compound	symmetry	system	functional	remark	result
CaIrGaAl	R3m	neutral Al vacancy, 52-atom cell	r2SCAN	-	average nearest-neighbor outward relaxation at the defect site -0.072 Å; max. displacement of host atoms 0.132 Å
tetragonal CrMn2Co	P4/mmm	neutral Mn_{Co}, 32-atom cell	r2SCAN	doubtful: a label or description may not fit the structure that was computed	average nearest-neighbor outward relaxation at the defect site 0.031 Å
Y2Ir4GeSi3	P-4m2	neutral Ir vacancy (site 1 of 3), 30-atom cell	r2SCAN	-	average nearest-neighbor outward relaxation at the defect site -0.075 Å; max. displacement of host atoms 0.106 Å
YNi4Zn8	C2/m	neutral Zn-on-Ni antisite, 26-atom cell	r2SCAN	-	average nearest-neighbor outward relaxation at the defect site 0.048 Å; max. displacement of host atoms 0.092 Å
Mg3Pb5S8	Amm2	neutral S vacancy (site 6 of 6), 32-atom cell	r2SCAN	-	average nearest-neighbor outward relaxation at the defect site -0.011 Å; max. displacement of host atoms 0.360 Å
CaCu4Si3	P4/mmm	neutral Ca vacancy, 32-atom cell	r2SCAN	-	average nearest-neighbor outward relaxation at the defect site -0.020 Å; max. displacement of host atoms 0.072 Å
orthorhombic ZrNbSb	Pnma	neutral V_{Zr}, 24-atom cell	r2SCAN	-	average nearest-neighbor outward relaxation at the defect site -0.051 Å; max. displacement of host atoms 0.156 Å
orthorhombic KNaPdS2	Cmc21	neutral V_{Na}, 50-atom cell	r2SCAN	-	average nearest-neighbor outward relaxation at the defect site 0.110 Å; max. displacement of host atoms 0.241 Å
rhombohedral Ti2Te3	R-3	neutral V_{Ti} (6-fold site), 30-atom cell	r2SCAN	-	average nearest-neighbor outward relaxation at the defect site -0.025 Å; max. displacement of host atoms 0.085 Å
trigonal TaPt2S2Se4	P3m1	neutral V_{Se} (site 1 of 4), 36-atom cell	r2SCAN+D3(BJ)	-	average nearest-neighbor outward relaxation at the defect site 0.019 Å; max. displacement of host atoms 0.073 Å
tetragonal IrCo14Ni	P4/mmm	neutral Ir_{Co} (site 2 of 5), 32-atom cell	PBEsol	-	average nearest-neighbor outward relaxation at the defect site 0.042 Å; max. displacement of host atoms 0.042 Å
tetragonal Sr2Rh4Sn3Bi	P-4m2	neutral V_{Sn} (4-fold site), 30-atom cell	r2SCAN	-	average nearest-neighbor outward relaxation at the defect site 0.131 Å; max. displacement of host atoms 0.175 Å